Computed values

compound; space group; case; method; remark; result
tetragonal CdTi; #129; -; PBEsol; -; energy of formation -0.1 eV per atom
tetragonal GaSnTe2; #123; (110) face, slab thickness = 12.2 Å; rev-vdW-DF2; doubtful: it includes the strain energy of another functional's geometry; surface energy 0.3 J/m²
GeSi3O8; Immm; -; GLLB-SC; -; calculated smallest direct gap 5.925 eV
RhCo; P63/mmc; -; PBE; -; energy of formation 0.1 eV per atom